Calculated properties

Formula	Space group	Case	Functional	Volume per atom [Å^3/atom]
Ag2HgSnSe2S2	C2	-	BEEF-vdW	28.0
Ba₄Sr₂ZrO₈	I4/mmm	-	PBEsol	19.3
CaGeF6	Fm-3m	-	HSE06	16.7
Au₃NbSeTe₃	R3m	-	vdW-DF3-opt1	29.1
Au4Ga3	I4/mmm	-	PBEsol	16.9
CuAgCoBr₄	I4̄	-	SevenNet-0 (machine-learned potential)	29.3
Ti₂TaIr	P4₂/mmc	-	LDA	15.4
ZrIr2Zn	P4/mmm	-	LAK	16.1
Hf3SSe4Te	P3m1	+1% uniaxial strain along [11-20]	rVV10	26.3
Rb₂SnCd₂Te₄	C2/m	-	r2SCAN	36.9
Mg₄GeSe₅	I4/m	-	PBEsol	20.6
CsKPdGe2	P-6m2	-	r2SCAN	42.4